Simulation summary

Compound  Symmetry  Case  Theory  Remark  Result
w-AlN  -  N-site Cl, in its lowest form at each charge  r²SCAN  not checked against measurements  P_min (q = 0), lowest principal value of the elastic dipole tensor Pij (P > 0 for expansion) 12.2 eV; P2 (q = 0), elastic dipole tensor eigenvalue with P1 ≤ P2 ≤ P3 (positive for expansion) 12.2 eV; largest eigenvalue of the defect force-dipole tensor at charge 0 (positive when the defect expands the lattice) 24.8 eV
2,2,6,6-tetramethyl-3,5-heptanedione (enol) adsorbed on amorphous SiO2 with 4.1 OH per nm²  -  coverage 0.34 per nm², intact  r²SCAN+rVV10  one small patch, and a learned potential made the glass; the surface is metastable, as it has a lower form  surface distortion energy 0.10 eV; adsorbate distortion energy 0.03 eV; interaction energy between the deformed adsorbate and the deformed surface -1.40 eV; nonlocal correlation contribution to the adsorption energy (dispersion) -0.60 eV
aqueous cleavage of the Si-As bond of Si(OH)3-AsH2 (a cluster model of arsenic-doped silicon) by HF  -  3 further explicit waters, etchant at 1 mol/L, associative path  LC-ωPBE-D3(BJ)/SMD//B3LYP-D4  this method missed its lab check; the change with temperature is unreliable  base-10 logarithm of the per-bond Eyring rate in s⁻¹ at 80 °C and an etchant concentration of 1 mol L⁻¹ 1.6
dissociation of SiO(OH)2 into Si(OH)2 and O in the gas phase  -  -  PBE0-D3(BJ)//ωB97X-D3(BJ)  not checked against measurements  BDE(0 K) 5.61 eV
Pd adatom on a free-standing 1T-SnS2 monolayer containing a single top-layer S vacancy  -  -  r²SCAN+rVV10  not checked against measurements  barrier to cross the sheet from its most stable binding site 1.53 eV
MoCp(NH) adsorbed on Mo/N-terminated β-Mo2N(001)  -  -  rev-vdW-DF2  -  minimum adsorbate–surface Mo–N distance 2.03 Å; shortest adsorbate-surface Mo-Mo bond length 2.69 Å; minimum adsorbate–surface N–Mo distance 2.14 Å; longest intra-adsorbate Mo-C bond length 2.35 Å; max. C-C bond length (adsorbate) 1.43 Å; d_Mo–N of the adsorbed species 2.06 Å
SiH3N(CH3)2* → N(CH3)2* + SiH3* on W(110)  -  -  optB88-vdW//rev-vdW-DF2  not checked against measurements  reaction energy for separately adsorbed reactants and products -0.14 eV
wurtzite Al0.75Sc0.25N with Mg on 12.5% of the cation sites and compensating vacancies on 4.17% of the N sites  -  stress-free, one quasi-random Al30Sc12Mg6N46 cell, single domain  r²SCAN  not checked against measurements  elastic stiffness C11 269 GPa; elastic stiffness C12 131 GPa; elastic stiffness C13 112 GPa; elastic stiffness C33 186 GPa; elastic stiffness C44 89 GPa
gaseous AsHF2⁺  -  doublet, cation of: difluoroarsine  ωB97X-D3(BJ)  -  As-H internuclear distance 1.538 Å; centre-to-ligand As–F distance 1.662 Å; F–As–F valence angle 104 °; θ_F-As-H 107 °
am-Ga2O3  -  Ga atom (bonded to 6 O; 2.67 Å from the defect) at interstitial H (charge +1; as a hydroxyl; nearest metals Ga at 2.5 Å, Ga at 2.7 Å, Ga at 2.8 Å, Ga at 2.8 Å and Ga at 2.8 Å)  HSE06 on r²SCAN geometries  such values missed their lab check; a learned potential made the glass  ⁷¹Ga quadrupole coupling constant (C_Q) -13.5 MHz
the reaction AlH3F* + TiF3* → TiHF3* + AlH2F* on Al-terminated Al3Ti(110)  -  -  harmonic transition-state theory on RPBE//rev-vdW-DF2  -  lg(kf/s⁻¹) at 200 °C, site-normalised, unit coverages 10.2; lg(kf/s⁻¹) at 300 °C, site-normalised, unit coverages 10.6; lg(kf/s⁻¹) at 400 °C, site-normalised, unit coverages 10.9; 300 °C reverse rate constant per site at unit coverages, log10(k/s⁻¹) 5.4
amorphous indium gallium zinc oxide with an atomic ratio of In:Ga:Zn = 1:3:2  -  Ga atom (bonded to 4 O; 3.93 Å from the defect) at an O vacancy holding one H (charge +1; as H on metal; the missing O was bonded to 2 Ga and 1 Zn; nearest metals Ga at 1.7 Å, Zn at 1.9 Å, Ga at 2.1 Å, Ga at 2.9 Å and In at 3.5 Å)  LAK on r²SCAN geometries  such values missed their lab check; a learned potential made the glass  ⁷¹Ga quadrupole coupling constant (C_Q) -17.3 MHz
S–Ba pair (neutral atoms, isolated)  -  lowest electronic state found, the interaction energy over the bare nuclei's repulsion  scalar-relativistic r²SCAN  not checked against measurements  screening function Φ(R = 1.2 Å) 0.00722; screening function Φ(R = 1.3 Å) 0.00519; screening function Φ(R = 1.4 Å) 0.00368; screening function Φ(R = 1.5 Å) 0.00252; screening function Φ(R = 1.6 Å) 0.00165; screening function Φ(R = 1.8 Å) 0.000458
atomic Rh adsorbed on Rh(211) precovered with 23.4 Si per nm²  -  1.07 nm² cell  rev-vdW-DF2  the surface itself rearranges; the layer rearranges into a lower form than its reference; an adsorbed state may be short-lived; the layer has a lower arrangement that the search missed  minimum adsorbate–surface Rh–Si distance 2.34 Å
monoclinic HfO2  P21/c, No. 14  pair made of Hf-site Sn and a vacant O site, charge -1, spin 1/2, on the O site with 3 Hf at a mean 2.08 Å, about C1 symmetry, nucleus: Hf with 6 O at 2.03 to 2.19 Å, 3.4 Å from the atom with the most spin  HSE06  the isotropic part lacks core polarization  ¹⁷⁷Hf principal hyperfine coupling constant (smallest in magnitude) 76.8 MHz; intermediate-magnitude principal value of the ¹⁷⁷Hf hyperfine tensor 80.1 MHz; ¹⁷⁷Hf principal hyperfine coupling constant (largest in magnitude) 95.8 MHz
4H-SiC  -  Si-site Cr, on the quasi-cubic site of Si, net spin 2 μB at charge 0 and 3 μB at charge -1  r²SCAN + one-dimensional multiphonon theory with HSE06 coupling  from an extrapolated curve; such values missed their lab check badly, and real capture can be far faster  electron-capture cross section of the 0 charge state at room temperature, direct multiphonon process 2.3e-15 cm²
a-InGaZnO (In:Ga:Zn = 1:1:4) with one O atom replaced by N  -  Fermi level at the conduction band minimum, against ½N2 and ½O2  HSE06 (relaxed in HSE06)  a learned potential made the glass; not checked against measurements, and a related check on crystals missed  standard deviation of the formation energy over sites, charge state +1 0.33 eV; standard deviation of the formation energy over sites, charge state 0 0.17 eV; standard deviation of the formation energy over sites, charge state -1 0.33 eV
H-terminated Si(110) (one H per surface Si atom)  -  band of the bend of SiH bonded to three Si (4 modes per cell) at the reacting site after the step Si-H* + SiMe3(NMe2) → Si-SiMe3* + HNMe2, 1.3 nm² cell  rev-vdW-DF2  the product may have lower forms  intensity-weighted band centre (harmonic) 605 1/cm
amorphous In-Ga oxide (In:Ga = 1:1)  -  In atom (neighbours O at 2.04, 2.07, 2.08 and 2.10 Å; nearest metal Ga at 3.14 Å; 2.22 Å from the defect) at an O vacancy (charge +2; the missing O was bonded to 2 In and 1 Ga; nearest metals In at 2.2 Å, In at 2.4 Å, Ga at 2.8 Å, Ga at 3.1 Å and Ga at 3.4 Å)  r²SCAN ΔSCF  not checked against measurements; a learned potential made the glass; includes a lasting rearrangement of the glass; without the cell's charged background, about 0.2 eV higher per unit of positive charge  indium 3d core-level binding energy minus its mean value in the film without defects 0.64 eV
gaseous V(NEtMe)2  -  name: bis(ethylmethylamido)vanadium  B2GP-PLYP-D3(BJ)//ωB97X-D3(BJ)  not checked against measurements  first adiabatic ionization energy 5.53 eV; adiabatic electron affinity (AEA) 0.23 eV; anion VDE 0.54 eV
the gas-phase dissociation RhCp(OH2)⁺ → RhCp⁺ + H2O  -  -  ωB97M-V//ωB97X-D3(BJ)  not checked against measurements  dissociation energy D_0 1.26 eV
initially bare anatase TiO2(101), after replacing 5.2 O per nm² by 2 F each  -  1.16 nm² cell  r²SCAN+rVV10  -  q_Ti from Bader analysis before modification, averaged over surface Ti that will bond to 1 added F 2.34 e; avg. Bader partial charge, surface Ti carrying 1 added F, after modification 2.38 e; mean Ti–O back-bond length before modification, for back bonds that stay intact, surface Ti bonded to 1 of the added F 1.999 Å; post-modification average Ti–O back-bond distance (unbroken bonds) at surface Ti sites with 1 added F 1.934 Å
low-density a-InGaZnO4 (ρ = 4.75 g/cm³)  -  In atom (neighbours O at 2.06, 2.07, 2.12, 2.20 and 2.21 Å; nearest metal Ga at 2.92 Å; 2.49 Å from the defect) at an O vacancy holding two H (charge +1; as two H on metals; the missing O was bonded to 2 In and 1 Ga; nearest metals Ga at 1.7 Å, In at 2.0 Å, In at 2.4 Å, Ga at 3.3 Å and Zn at 3.9 Å)  LAK on r²SCAN geometries  a learned potential made the glass; the structure isn't a minimum in HSE06; the isotropic part lacks core polarization; this form is never the stable one in HSE06  A_iso(¹¹⁵In) -129 MHz; ¹¹⁵In A-tensor principal value (smallest by absolute value) -122 MHz; principal value of A(¹¹⁵In) with the second-largest magnitude -131 MHz; strongest principal hyperfine coupling to the indium-115 nucleus -133 MHz
amorphous indium gallium zinc oxide with an atomic ratio of In:Ga:Zn = 10:1:1  -  O atom (bonded to 3 In and 1 Zn; 3.55 Å from the defect) at an O vacancy holding two H (charge +2; as one H on metal and a hydroxyl; the missing O was bonded to 2 In, 1 Ga and 1 Zn; nearest metals In at 2.1 Å, Zn at 2.2 Å, In at 2.2 Å, Ga at 2.4 Å and Ga at 3.7 Å)  HSE06 on r²SCAN geometries  such values missed their lab check; a learned potential made the glass  ¹⁷O C_Q 2.82 MHz